Simulation summary

We ran PBEsol on a slab model of the (110) surface of Ir4Mg (thickness ≈ 13 Å, indexed as {210} in the underlying cubic cell, Cu substituted for the outermost Ir) and found that its mean distance to the closest neighbouring atom is 2.620 Å, its vertical height h between the lowest and highest atoms is 11.75 Å and its distance from a substituent to the closest unsubstituted atom of the slab is 2.570 Å.
We ran r²SCAN on a (11-20)-oriented MgPd2Sr surface [R-3m] (6.8 Å slab) and found that its mean distance to the closest neighbouring atom is 2.740 Å, its slab thickness between the outermost nuclei is 4.467 Å and its shortest nearest-neighbor distance is 2.599 Å.
We ran r²SCAN on the (110) surface of TaMoNiAl [F-43m] (6.5 Å film) and found that its mean distance to the closest neighbouring atom is 2.600 Å, its slab thickness between the outermost nuclei is 4.478 Å and its shortest nearest-neighbor distance is 2.553 Å.
We ran HSE06 on a (010)-oriented CdMg2Se4Zn surface [Cm] (4.2 Å slab) and found that its mean distance to the closest neighbouring atom is 2.456 Å, its slab thickness between the outermost nuclei is 2.951 Å and its shortest nearest-neighbor distance is 2.390 Å.
We ran r²SCAN on a (0001)-oriented Au2Bi3 surface [P63/mmc] (6.7 Å slab) and found that its mean distance to the closest neighbouring atom is 2.959 Å, its slab thickness between the outermost nuclei is 4.598 Å and its shortest nearest-neighbor distance is 2.903 Å.
When a (110)-oriented CuSc2Y surface [Cmcm] (4.2 Å slab) is calculated with r²SCAN, the mean distance to the closest neighbouring atom is 2.603 Å, the slab thickness between the outermost nuclei is 3.086 Å and the shortest nearest-neighbor distance is 2.558 Å.
We ran PBEsol on a (001)-oriented Fe3Si4 surface [C2/m] (4.4 Å slab) and found that its mean distance to the closest neighbouring atom is 2.269 Å, its slab thickness between the outermost nuclei is 2.938 Å and its shortest nearest-neighbor distance is 2.243 Å.
We ran rVV10 on a nanosheet of InSbSe5Sn2 [Cmc21] (1-layer) and found that its mean distance to the closest neighbouring atom is 2.718 Å, its vertical height h between the lowest and highest atoms is 13.13 Å, its lattice parameter a is 4.091 Å and its cell length b is 13.18 Å.
We ran r²SCAN on a (001)-oriented C4Nb2Ti3 surface [C2/m] (6.5 Å slab) and found that its mean distance to the closest neighbouring atom is 2.087 Å, its slab thickness between the outermost nuclei is 4.926 Å and its shortest nearest-neighbor distance is 2.050 Å.
We ran r²SCAN on the (001) surface of TiNiAl2 [Cmcm] (12.5 Å film) and found that its mean distance to the closest neighbouring atom is 2.413 Å, its slab thickness between the outermost nuclei is 11.83 Å and its shortest nearest-neighbor distance is 2.342 Å.
We ran r²SCAN on a (11-20)-oriented AtCoO6Pb surface [P312] (7.8 Å slab) and found that its mean distance to the closest neighbouring atom is 1.898 Å, its slab thickness between the outermost nuclei is 7.064 Å and its shortest nearest-neighbor distance is 1.639 Å.
When a (100)-oriented As4In5P surface [I4/mmm] (4.0 Å slab) is calculated with r²SCAN, the mean distance to the closest neighbouring atom is 2.599 Å, the slab thickness between the outermost nuclei is 2.535 Å and the shortest nearest-neighbor distance is 2.526 Å.
When the (110) surface of ZrCuGa [F-43m] (12.5 Å film) is calculated with r²SCAN, the mean distance to the closest neighbouring atom is 2.529 Å, the slab thickness between the outermost nuclei is 10.52 Å and the shortest nearest-neighbor distance is 2.467 Å.
When the (100) surface of TaPt [Pmma] (16.1 Å film) is calculated with r²SCAN, the mean distance to the closest neighbouring atom is 2.778 Å, the slab thickness between the outermost nuclei is 13.84 Å and the shortest nearest-neighbor distance is 2.750 Å.
When the (010) surface of MgCdS2 [Pna21] (12.2 Å film) is calculated with HSE06, the mean distance to the closest neighbouring atom is 2.433 Å, the slab thickness between the outermost nuclei is 10.57 Å and the shortest nearest-neighbor distance is 2.356 Å.
When a (11-20)-oriented AlCo3 surface [P-6m2] (6.4 Å slab) is calculated with PBEsol, the mean distance to the closest neighbouring atom is 2.365 Å, the slab thickness between the outermost nuclei is 5.693 Å and the shortest nearest-neighbor distance is 2.306 Å.